At the r2SCAN meta-GGA level, Al2AsIn2Sb3 (R3m, #160) shows a density of 4.923 g/cm³, a mean distance to the nearest neighbour of 2.655 Å, a lattice constant a of 4.413 Å, a lattice constant c of 43.42 Å and a mean distance from the As site to its 4 nearest neighbours of 2.595 Å.

According to r2SCAN meta-GGA, Hf2NSi (P6_3/mmc, #194) has a lowest optical phonon at the zone centre (negative if imaginary) of 69.06 cm⁻¹.

According to DFT (PBEsol), N6Nb2Ta3Ti (R32, #155) has an energy of formation of -1.4 eV/atom.

At the DFT (PBEsol) level, AuI2Rb3 (I4/mmm, #139) shows an elastic constant C13 of 2.72 GPa, an elastic constant C33 of 27.15 GPa, an elastic constant C44 of 2.67 GPa, a Poisson's ratio (Hill average) of 0.295, a longitudinal speed of sound in a polycrystal of 2.055 km/s and a transverse speed of sound in a polycrystal of 1.108 km/s.

According to r2SCAN+D3(BJ), 3R-Se2Ta (at 2 GPa) (remark: without LO-TO splitting) has a top optical phonon of 258 cm-1.

According to r2SCAN0, MoS3Se5W3 (P3m1, #156) has a computed smallest direct gap of 1.886 eV.

At the DFT (PBEsol) level, Bi2O2Sr2Te3 (C2/m, #12) shows a lowest optical phonon at the zone centre (negative if imaginary) of 46.23 cm⁻¹.

At the r2SCAN meta-GGA level, Ag2GeMgS4 (P-42m, #111) shows a mean electron mass of 0.31 m_e.